PBEsol+D3(BJ) gives a (11-20) slab of RbLaF₄ in R-3m, No. 166 (film 8.3 angstroms in thickness) an ionization potential of 6.8 eV.
GGA-PBEsol predicts that a (110) slab of thortveitite-type scandium pyrosilicate (film 10.2 angstroms in thickness) has an ionization potential of 7.2 eV.
When Na3Sb (P63/mmc) is measured, the ionisation energy is 3.1 eV (film, photoelectric threshold energy, photoemission threshold). LDA gives a (0001) slab of hexagonal trisodium antimonide (film 14.2 angstroms in thickness) an ionization potential of 3.0 eV.
HSE06@PBE predicts that a (11-20) slab of ordered Mg₀.₂₅Cd₀.₂₅Zn₀.₅O in P3m1, No. 156 (film 6.7 angstroms in thickness) has an ionization potential of 7.1 eV.